## N on O's site in amorphous InGaZnO4 (cooled at 3 K/ps), at an O site originally bonded to Ga at 1.85 Å, Zn at 2.03 Å, Zn at 2.07 Å, Zn at 2.09 Å
HISS results
remark: a learned potential made the glass; not checked against measurements, and a related check on crystals missed; one site in one model
(+1/-1) CTL below the CBM: 1.30 eV
(+1/-1) CTL above the VBM: 2.29 eV

## substitutional F at the O site in an amorphous HfO2 stack between W(110) electrodes with 6.2 extra O/nm², in the a-HfO2 dielectric, 9.5 Å from the terminating plane of the electrode at interface 1, first shell of 4 Hf, density per area 8.8×10¹³ cm⁻²
r²SCAN results
remark: one site in one model; includes a wider rearrangement of the stack; not checked against measurements
ΔEf at the gate-electrode Fermi level, F2 and O2 molecules as references: -0.38 eV

## aqueous equilibrium [Bi(NH3)3(H2O)3]³⁺ + NH3 + H2O ⇌ [Bi(NH3)4(H2O)4]³⁺
ωB97M-V/SMD//B3LYP-D4 with 12 explicit outer waters plus a DLPNO-CCSD(T) correction found without them results
remark: the same calculation in ωB97M-V/SMD missed its lab check; the method's mean absolute error on like measurements is 2.3 log units
log₁₀ K_bind (25 °C): 5.2

## a-Al2O3 with an OH site density of 7.2 sites/nm², reaction HBpin → B(pin)* + H* (HBpin = pinacolborane), 1.11 nm² surface unit cell
optB88-vdW//r²SCAN+rVV10 results
remark: r2SCAN+rVV10 missed its lab check on barriers; includes a surface proton's move; one patch of a glass that a learned potential made; the slab has a lower form
reaction barrier from the adsorbed state: 0.72 eV

## one I atom replacing one Si atom 4.4 Å under the Si-terminated (112) face of WSi2 in its tetragonal form
BEEF-vdW on rescaled rev-vdW-DF2 geometries results
remark: the same calculation in rev-vdW-DF2 missed its lab check on pure metals
I-for-Si substitutional energy with μ(I) = E(HI, gas) − ½E(H2, gas) and μ(Si) = E(solid Si) per atom: 4.50 eV

## nitrided SiO2 on Si0.75Ge0.25(110) strained to Si, Si atom (bonded to 1 N at 1.81 Å, 2 Si at 2.32 to 2.44 Å and 1 Ge at 2.55 Å; 0.5 Å into the Si0.75Ge0.25 from the interface) in a stack
HSE06 ΔSCF results
remark: atoms' shifts narrowly missed their lab check; one small model of the interface; the frozen core made Si's shifts 12% too large in test molecules
Si 2p chemical shift from the average binding energy in the bulk-like region of the Si0.75Ge0.25: 1.05 eV

## gaseous ZrCl2(OH)2, name: dichlorodihydroxozirconium
ωB97M-V//ωB97X-D3(BJ) results
Zr 4d character of the excess-electron orbital in the relaxed anion: 65 %
Zr 5s character of the excess-electron orbital in the relaxed anion: 21 %
Cl 3p character of the excess-electron orbital in the relaxed anion: 6 %
portion of the geometry-optimised anion's extra-electron orbital falling outside the shells occupied in the free atoms: 5 %
RMS orbital radius of the additional electron in the relaxed negative ion: 1.7 Å

## β-Ga2O3 (C2/m) with substitutional La_Ga at a concentration of 3.2×10²¹ cm⁻³ (8.33% of Ga sites), dopants: neutral and periodic, site neighbors: 6 O, lattice: undoped r2SCAN, SOC: off
LAK on r²SCAN geometries results
remark: not checked against measurements
ratio of doped to pristine conduction band velocity where EF would lie with one electron per dopant, corrected for the array's zone folding: 0.99
unfolded conduction band (CB) weight at the Fermi level for an electron density equal to the dopant density: 81 %
La character of the CB (at EF for 1 e⁻ per dopant): 1.9 %
host CB weight on the substitution site before doping (at EF for one electron per dopant): 4.0 %

## TiN(111), with a full layer of O in the places of the next N, and H on one O in three, reaction O-H* + HfCpCl3 → O-HfCl3* + CpH (HfCpCl3 = trichloro(cyclopentadienyl)hafnium), 0.93 nm² cell
rev-vdW-DF2//r²SCAN+rVV10 results
remark: not checked against measurements
ΔE, separated reactants → adsorbed products: -1.33 eV
ΔE_rxn (separated reactants → separated products): -0.98 eV
energy of desorption of the volatile product: 0.35 eV

## COH(ads) → OH(ads) + C(ads) on mixed-terminated (Ni/Si) NiSi(111)
rev-vdW-DF2 results
remark: this method missed its lab check
energy barrier for the surface reaction from the adsorbed initial state: 0.32 eV

## gas-phase reaction TiF4 + H2O → TiF3(OH) + HF
r²SCAN-D4//PBE0-D3(BJ) results
remark: not checked against measurements
reaction enthalpy change, ΔH_rxn (298 K): 43.1 kJ mol⁻¹

## N vacancy near the interface of a Si3N4 layer on the polar faces of GaN, GaN(0001)/a-Si3N4, Ga face, interface 1, 1.5 Å into a-Si3N4, site coordinated by 1 Ga + 2 Si
HSE results
remark: one site in one model; the defect moves or rebonds away from this site; this method missed its lab check; includes rebonding
mass-weighted atomic displacement on charge capture or emission, ΔQ (+1/-1): 5.8 amu^½ Å